| crystal | space group | functional | remark | energy relative to the composition-weighted average of W3S2 and W3Se2 in their I4/mmm forms [meV atom⁻¹] |
|---|---|---|---|---|
| orthorhombic W3SeS | Cmcm | rVV10 | doubtful: the cell and its end members may not have kept one structure | 0.271 |